First-principles data

B2GP-PLYP-D3(BJ)//ωB97X-D3(BJ) run on gaseous Hf(EtCp)⁺, singlet, cation of: (ethylcyclopentadienyl)hafnium (remark: a ground state's spin is unsure) finished: electronic energy of the triplet relative to the singlet = 0.04 eV
rev-vdW-DF2 run on the reaction Ir(Me-amd)(CO)2* → Ir(Me-amd)(CO)* + CO* on Ir(111), Me-amd: N,N'-dimethylacetamidinate finished: Ir-C distance in the transition state (breaking bond) = 2.39 Å, magnitude of the transition state's imaginary frequency (rigid slab) = 76 cm-1, net Bader charge on the adsorbate in the transition state = -0.23 e, zero-point correction to the forward barrier = 0.02 eV
r2SCAN run on Ge (space group Fd-3m), in tension along [111], other stresses relaxed (remark: on a k-mesh that may miss the band edges) finished: calculated band gap (at 0% tensile strain) = 0.31 eV, calculated band gap (at 1% tensile strain) = 0.20 eV, calculated band gap (at 2.5% tensile strain) = 0.00 eV, calculated band gap (at 5% tensile strain) = 0.00 eV, calculated band gap (at 7.5% tensile strain) = 0.00 eV, calculated band gap (at 10% tensile strain) = 0.00 eV
r2SCAN run on Al-terminated C15 Al2La(111) with a flat, clean surface, as-cut spacing of 1.76 Å from the top layer to the (La) layer below, primitive surface cell (remark: not checked against measurements) finished: fraction of electrons reflected into another band = 0.19
DD-PBE0 run on F on O's site in amorphous In-Ga-Zn oxide (In:Ga:Zn = 2:3:1), at an O site originally bonded to Ga at 1.84 Å, Ga at 1.85 Å, In at 2.16 Å, Fermi level at the conduction band minimum, against ½F2 and ½O2 (remark: a learned potential made the glass; not checked against measurements; one site in one model; the ion has left its site, so it's more like an interstitial near a neutral vacancy) finished: formation energy (charge -1) = 0.66 eV
r2SCAN on r2SCAN+rVV10 geometries run on H in place of O at the 180° domain wall on (010) in polar orthorhombic (Pca21) Hf0.5Zr0.5O2, with the tetragonal pattern reversed and the polar layers in register, which is locally Pbca, cations ordered in planes that alternate along c, charge +1, defect at (0.25, 0.75, 0.25) of the non-polar parent's cell, 3-fold O site, one defect per 53 Å² of wall (remark: not checked against measurements; uncorrected for its images' field, which can attract the wall) finished: binding energy to the wall (positive if they attract) = 0.004 eV, size of its energy difference between the two domains = 0.000 eV
optB88-vdW//rev-vdW-DF2 run on the reaction Co(iPr-amd)2* + H* → Co(iPr-amd)* + HiPr-amd* on Si-terminated CoSi2(111), HiPr-amd: N,N'-diisopropylacetamidine, iPr-amd: N,N'-diisopropylacetamidinate (remark: the same calculation in rev-vdW-DF2 missed its lab check; the path may rise further; the barrier may be far too high, as the path may not begin at the reactant's lowest pose; only an estimate, as no saddle converged) finished: activation barrier from the separately adsorbed reactants = 1.28 eV
rev-vdW-DF2 run on EtCp adlayer on Al/Ni-terminated NiAl(110), slab cell with a surface area of 1.64 nm² (remark: not checked against measurements; lies above a mixture of thinner and denser layers in rev-vdW-DF2) finished: mean formation energy per adsorbate (3.0 per nm², against CH4(g) and H2(g)) = 6.73 eV
PBEsol + defect scattering theory run on orthorhombic NiSi (space group Pnma), Sb atom occupying a Ni lattice site (remark: not checked against measurements) finished: residual resistivity in the dilute limit (averaged over directions) = 22.6 μΩ cm per at.%
optB88-vdW//rev-vdW-DF2 run on the reaction EtCpH* → (EtCp)* + H* on Ni(111), EtCpH: 1-ethylcyclopentadiene (remark: not checked against measurements) finished: reaction energy (each species adsorbed separately) = -0.57 eV
rev-vdW-DF2 run on reaction MoOF4(g) + 2 Al(CH3)3(g) → Mo(s) + 2 Al(CH3)F2(g) + CO(g) + 3 CH4(g) (remark: this method missed its lab check, putting depositions too far uphill) finished: electronic reaction energy = -4.12 eV, reaction free energy with each gas at 1 bar (200 °C) = -5.79 eV, reaction free energy with each gas at 1 bar (300 °C) = -6.13 eV, reaction free energy with each gas at 1 bar (400 °C) = -6.46 eV
LAK on r2SCAN geometries run on amorphous InGaZnO4, In atom (bonded to 6 O; 2.56 Å from the defect) at interstitial H (charge +1; as a hydroxyl; nearest metals Zn at 2.3 Å, Zn at 2.5 Å, In at 2.5 Å, In at 2.6 Å and In at 2.8 Å) (remark: such values missed their lab check, which had only other elements; a learned potential made the glass) finished: quadrupole coupling C_Q of ¹¹⁵In = 285 MHz
transition-state theory on rev-vdW-DF2//r2SCAN+rVV10 run on amorphous Si3N4 with 4.3 NH2 and 4.3 NH per 100 Å² of surface, Mo(C6H6)2 adsorbed on a full inhibitor layer of acetic acid (bound by AcOH + NH2* → C2H3O2* + NH3; 4.3 per nm²), in-plane cell area 1.16 nm² (remark: not checked against measurements; a structure isn't fully relaxed; one patch of a glass that a learned potential made; the slab has a lower form; with estimated vibrations) finished: Arrhenius activation energy of molecular desorption (250 °C) = 0.52 eV, log10 of the rate constant of molecular desorption in s⁻¹ (150 °C) = 10.2, log10 of the rate constant of molecular desorption in s⁻¹ (250 °C) = 11.4, log10 of the rate constant of molecular desorption in s⁻¹ (350 °C) = 12.2
r2SCAN run on O vacancy near the interface between amorphous Al2O3 and bixbyite In2O3(001), Al2O3 on top, 7.3 Å into the bixbyite In2O3 from interface 1, at a site bonded to 4 In (remark: one site in one model; one charge is only metastable; the same calculation in HSE06 missed its lab check) finished: transition level above valence band of bixbyite In2O3 (+1/0) = 1.94 eV
B2GP-PLYP-D3(BJ)//ωB97X-D3(BJ) run on Ir⁻ formation from gaseous Ir(PF3) by electron attachment with loss of neutral PF3 (remark: not checked against measurements) finished: thermochemical threshold energy at 0 K = 1.29 eV
LAK run on interstitial O in a stack of amorphous Ta2O5 between TiN(001) electrodes, 2.2 Å inside the electrode from interface 1, 8.6×10¹³ per cm² (remark: one site in one model; the defect moves or rebonds away from this site; the oxide holds a little charge at the Fermi level; only its sign was checked against measurements) finished: shift of the electron barrier (positive if the effective work function rises) = -0.03 eV